Crystal; Case; Theory; Remark; Result
amorphous In-Ga-Zn oxide (In:Ga:Zn = 2:1:3); "O atom (bonded to 2 Ga and 2 Zn; 2.45 Å from the defect) at interstitial H (charge -1; as a hydroxyl; nearest metals Ga at 2.4 Å, Zn at 2.5 Å, Zn at 2.5 Å, In at 2.5 Å and Zn at 2.6 Å)"; r2SCAN; "such values missed their lab check; a learned potential made the glass; it may ionize in a larger cell; metals trap two of the electrons, and in HSE06 such forms are almost never as stable as charge +1; includes a lasting rearrangement of the glass"; "C_Q(¹⁷O) -2.53 MHz; EFG tensor asymmetry 0.65"
amorphous SiO₂ with a methylated surface, used as a model of SiOCH, having 2.8 Si-CH₃ and 1.4 OH per square nanometer; reaction O-H* + HfCp2Cl2 → O-Hf(C5H5)Cl2* + CpH (HfCp2Cl2 = dichlorobis(cyclopentadienyl)hafnium), at a gas pressure of 10 Pa, in a 1.45 nm² simulation cell; transition-state theory on ωB97M-V//r2SCAN+rVV10; "r2SCAN+rVV10 missed its lab check on sticking probabilities; a lower path may exist; one patch of a glass that a learned potential made; the slab may have a lower form; with estimated vibrations"; log10 of the rate constant from the adsorbed state in s⁻¹ at 250 °C -0.9
gaseous RhCp(NH3); name: ammine(cyclopentadienyl)rhodium; PBE0-D3(BJ)//ωB97X-D3(BJ); "not checked against measurements; the ion is at best metastable"; vertical detachment energy (VDE) of the structurally rearranged anion 0.58 eV
SiH(NMe2)3 adsorbed on bare Ge(100), with buckled dimers (p(2×2)); not dissociated, surface concentration 0.78E14 cm-2; r2SCAN+rVV10; this method missed its lab check; E_slab+ads − E_slab − E_ads,free -1.58 eV
Ga-substitutional Bi in freestanding ML GaSe; -; rev-vdW-DF2; -; stable defect charge q (E_F = midgap) 0.00 e
C at the symmetric tilt GB in hcp Ru with boundary plane (10-11) and tilt axis [1-210]; 1.52 at/nm² of solute; RPBE; the same calculation in r2SCAN missed its lab check; E_seg at the most stable site (reference: most stable site in bulk Ru, negative = bound) -0.38 eV
acetylacetone (enol) adsorbed on Si0.5Ge0.5(100), with OH on each dimer's Si and H on its Ge, on alternate sides of the row; not dissociated, surface concentration 0.82E14 cm-2; r2SCAN+rVV10; "one random arrangement of the alloy; at best metastable, as a reacted form is lower in r2SCAN+rVV10"; "Q_Bader(adsorbate), net 0.04 e; change in vacuum level on adsorption -0.56 eV"
Y_Al substitution in the TiN(001)/amorphous Al₂O₃/TiN(001) sandwich containing 5.2 extra O per nm²; 3.6 Å from the electrode's outer plane at interface 1, in the amorphous Al2O3, at a site bonded to 1 N + 5 O, 8.6×10¹³ per cm²; HSE06; "one site in one model; the defect moves or rebonds away from this site"; "Bader electrons gained by the electrode from the defect -0.15; Bader charge on Y 2.32 e"